According to DFT-r2SCAN, the (0001) surface plane of Li₃HoSb₂ in P3̄m1 (top layer a half-occupied layer of Li, then Li and Sb) has a surface energy of 0.5 J/m2. At the DFT-HSE06 level, Li in an interstitial position complexed with C on the O site in α-quartz silicon dioxide (remark: the host may rearrange around C_O–Li_i(+3); C_O–Li_i(+3) may not be converged) shows a binding energy (positive if they attract) (Fermi level at the valence band's top) of -1.68 eV. According to r2SCAN with HSE06 band edges, V on Cu's site in AgCuCdSiS4 in I-4 has a unpaired electrons (charge +2) of 2, a unpaired electrons (charge +1) of 3 and a unpaired electrons (charge 0) of 4. According to r2SCAN with HSE06 band edges, F on the O site in delafossite CuRhO₂ (optimal growth conditions for forming the defect) (remark: further charges may be stable) has a formation energy with Fermi level in mid gap of 1.78 eV. At the DFT-HSE06 level, the (100) surface plane of CuHg₂AlTe₄ in Pmn2₁ (top layer Hg₂Te₂, then CuAlTe₂, from the bulk band edges) shows an electron affinity of 4.2 eV. At the DFT-HSE06 level, F in an interstitial position complexed with F on the O site in c-indium(III) oxide (remark: shallow levels aren't counted) shows a highest stable charge of 1 e and a lowest stable charge of 0 e. According to DFT-r2SCAN, a vacant Si site in disilicon dinitride oxide (Si₂N₂O) in Cmc2₁ (remark: the host may rearrange around v_Si(-2); v_Si(-3) may not be converged; v_Si can rearrange into a lower defect) has a transition level above valence band (-2/-3) of 2.80 eV. According to DFT-r2SCAN, the (100) surface plane of IrSiTe in P2₁/c (top layer Te, then Ir) has an outer atoms move out from slab middle (Te) of 0.15 Å.